Computed values

We ran MS2 on Ba3La (space group Fm-3m) and found that its density of states N(E) averaged over approximately E_F ± 0.2 eV is 1.144 states/eV per atom and its mean carrier speed at the Fermi energy is 3.093 10⁵ m/s. When RuRh2 (space group Immm, No. 71) is calculated with r2SCAN+rVV10, the density of states N(E) averaged over approximately E_F ± 0.2 eV is 0.921 states/eV per atom and the mean carrier speed at the Fermi energy is 4.981 10⁵ m/s. When VTaSiC3 (space group P3m1, No. 156) is calculated with SCAN+rVV10, the density of states N(E) averaged over approximately E_F ± 0.2 eV is 0.437 states/eV per atom. We ran vdW-DF2 on ScZrLa2Ge2 (space group Immm, No. 71) (8 GPa) and found that its density of states N(E) averaged over approximately E_F ± 0.2 eV is 1.230 states/eV per atom. When CuNb (space group Pmmn, No. 59) is calculated with r²SCAN, the density of states N(E) averaged over approximately E_F ± 0.2 eV is 0.534 states/eV per atom, the mean carrier speed at the Fermi energy is 4.038 10⁵ m/s, the intraband plasma frequency ω_p (isotropic average) is 4.324 eV and the ρ × λ (directional average) is 12.41 10⁻¹⁶ Ω m². We ran r²SCAN on PtBaRb2O4 (space group I-4m2, No. 119) and found that its density of states N(E) averaged over approximately E_F ± 0.2 eV is 1.366 states/eV per atom. When BaAuCuGe2 (space group I-4m2) is calculated with GGA-PBEsol, the density of states N(E) averaged over approximately E_F ± 0.2 eV is 0.374 states/eV per atom, the intraband plasma frequency ω_p (isotropic average) is 5.124 eV, the ħω_p,ab is 4.763 eV, the Drude ħω_p (c-axis component) is 5.779 eV, the ρ × λ (directional average) is 14.75 10⁻¹⁶ Ω m² and the in-plane ρ_0 × λ (⊥ c) is 16.20 10⁻¹⁶ Ω m². When HfTiZrN3 (space group Imm2, No. 44) is calculated with r²SCAN, the density of states N(E) averaged over approximately E_F ± 0.2 eV is 0.386 states/eV per atom, the intraband plasma frequency ω_p (isotropic average) is 7.281 eV and the ρ × λ (directional average) is 7.467 10⁻¹⁶ Ω m². We ran GGA-PBEsol on Ti2S (space group P6_3/mmc, No. 194) and found that its density of states N(E) averaged over approximately E_F ± 0.2 eV is 0.706 states/eV per atom. When SnPt2La (space group R-3m, No. 166) is calculated with r2SCAN+SOC, the density of states N(E) averaged over approximately E_F ± 0.2 eV is 0.458 states/eV per atom. We ran SOGGA on InPd (space group Pm-3m, No. 221) (+2.25% strain along [111], no Poisson relaxation) and found that its density of states N(E) averaged over approximately E_F ± 0.2 eV is 0.348 states/eV per atom, its mean carrier speed at the Fermi energy is 10.02 10⁵ m/s, its total energy per atom referenced to zero strain is 5.479 meV/atom and its σ (uniaxial, tension positive) is 4.662 GPa. When AlTi4C2S (space group P-6m2, No. 187) is calculated with LDA, the density of states N(E) averaged over approximately E_F ± 0.2 eV is 0.290 states/eV per atom.